Calculated properties

Crystal & Space group & Theory & Remark & Largest local spin magnetic moment μ$_{spin}$ [μ_B] \\
\hline
MgMnTe$_{2}$ & P$\bar{3}$m1 & GGA-PBE & not the ground state & 4.265 \\
Rb$_{2}$CuVO$_{4}$ & Cmc2$_{1}$ & r²SCAN & - & 0.000 \\